{"compound": "Al(acac)(CH3)2 adsorbed on Mo(110)", "system": "acac: acetylacetonate", "method": "detailed balance with unit sticking on rev-vdW-DF2", "remark": "this method missed its lab check on binding energies; some starts fell apart, so it may be short-lived", "log10 of the desorption rate constant in s⁻¹ (200 °C)": -11.9, "log10 of the desorption rate constant in s⁻¹ (300 °C)": -6.2, "log10 of the desorption rate constant in s⁻¹ (400 °C)": -2.2}
{"compound": "AlH2(Me-amd) fragment at the Al/Sc-terminated Al3Sc (111) surface", "system": "Me-amd: N,N'-dimethylacetamidinate", "method": "detailed balance with unit sticking on rev-vdW-DF2", "remark": "this method missed its lab check on binding energies; some starts fell apart, so it may be short-lived", "log10 of the desorption rate constant in s⁻¹ (200 °C)": 5.5, "log10 of the desorption rate constant in s⁻¹ (300 °C)": 8.2, "log10 of the desorption rate constant in s⁻¹ (400 °C)": 10.1}
{"compound": "CH2NH/Ru(0001)", "method": "detailed balance with unit sticking on rev-vdW-DF2", "remark": "this method missed its lab check on binding energies", "log10 of the desorption rate constant in s⁻¹ (200 °C)": -2.5, "log10 of the desorption rate constant in s⁻¹ (300 °C)": 1.0, "log10 of the desorption rate constant in s⁻¹ (400 °C)": 3.4}
{"compound": "Al(N(CH3)2)2(acac) on Al/Ir-terminated IrAl(110)", "system": "acac: acetylacetonate", "method": "detailed balance with unit sticking on rev-vdW-DF2", "remark": "this method missed its lab check on binding energies", "log10 of the desorption rate constant in s⁻¹ (200 °C)": -4.7, "log10 of the desorption rate constant in s⁻¹ (300 °C)": 0.1, "log10 of the desorption rate constant in s⁻¹ (400 °C)": 3.5}
{"compound": "Si3H8 on Si-terminated Mo3Si(110)", "method": "detailed balance with unit sticking on rev-vdW-DF2", "remark": "this method missed its lab check on binding energies", "log10 of the desorption rate constant in s⁻¹ (200 °C)": -3.7, "log10 of the desorption rate constant in s⁻¹ (300 °C)": 0.3, "log10 of the desorption rate constant in s⁻¹ (400 °C)": 3.1}
{"compound": "SiF4/TiSi2(021) adsorption system (C49 phase, Si outermost layer, axes ordered a < c < b)", "method": "detailed balance with unit sticking on optB88-vdW//rev-vdW-DF2", "remark": "the same calculation in rev-vdW-DF2 missed its lab check on binding energies", "log10 of the desorption rate constant in s⁻¹ (200 °C)": 12.5, "log10 of the desorption rate constant in s⁻¹ (300 °C)": 12.8, "log10 of the desorption rate constant in s⁻¹ (400 °C)": 13.0}
{"compound": "surface-bound CH3CHNCH3 on aluminum-terminated θ-CuAl2(001)", "method": "detailed balance with unit sticking on RPBE//rev-vdW-DF2", "remark": "the same calculation in rev-vdW-DF2 missed its lab check on binding energies", "log10 of the desorption rate constant in s⁻¹ (200 °C)": 6.8, "log10 of the desorption rate constant in s⁻¹ (300 °C)": 8.8, "log10 of the desorption rate constant in s⁻¹ (400 °C)": 10.2}
{"compound": "Al(iPr-amd)(CH3)2(ads) on CoAl(110) (Al/Co surface plane)", "system": "iPr-amd: N,N'-diisopropylacetamidinate", "method": "detailed balance with unit sticking on r²SCAN+rVV10//rev-vdW-DF2", "remark": "the same calculation in rev-vdW-DF2 missed its lab check on binding energies; the slab's lower magnetic state isn't used", "log10 of the desorption rate constant in s⁻¹ (200 °C)": 4.9, "log10 of the desorption rate constant in s⁻¹ (300 °C)": 7.8, "log10 of the desorption rate constant in s⁻¹ (400 °C)": 9.8}
{"compound": "C2H6 adsorbed on Mo/N-terminated β-Mo2N(001)", "method": "detailed balance with unit sticking on optB88-vdW//rev-vdW-DF2", "remark": "the same calculation in rev-vdW-DF2 missed its lab check on binding energies", "log10 of the desorption rate constant in s⁻¹ (200 °C)": 11.0, "log10 of the desorption rate constant in s⁻¹ (300 °C)": 11.6, "log10 of the desorption rate constant in s⁻¹ (400 °C)": 11.9}
{"compound": "AlCl2I adsorbed on Al-terminated Al3Ta(110)", "method": "detailed balance with unit sticking on rev-vdW-DF2", "remark": "this method missed its lab check on binding energies", "log10 of the desorption rate constant in s⁻¹ (200 °C)": -7.9, "log10 of the desorption rate constant in s⁻¹ (300 °C)": -3.5, "log10 of the desorption rate constant in s⁻¹ (400 °C)": -0.5}
{"compound": "adsorbed SiFI3 on Si-terminated tetragonal WSi2(112)", "method": "detailed balance with unit sticking on optB88-vdW//rev-vdW-DF2", "remark": "the same calculation in rev-vdW-DF2 missed its lab check on binding energies", "log10 of the desorption rate constant in s⁻¹ (200 °C)": 8.7, "log10 of the desorption rate constant in s⁻¹ (300 °C)": 10.1, "log10 of the desorption rate constant in s⁻¹ (400 °C)": 11.1}
{"compound": "N2/Ir(211)", "method": "detailed balance with unit sticking on r²SCAN+rVV10//rev-vdW-DF2", "remark": "the same calculation in rev-vdW-DF2 missed its lab check on binding energies", "log10 of the desorption rate constant in s⁻¹ (200 °C)": 3.8, "log10 of the desorption rate constant in s⁻¹ (300 °C)": 5.8, "log10 of the desorption rate constant in s⁻¹ (400 °C)": 7.1}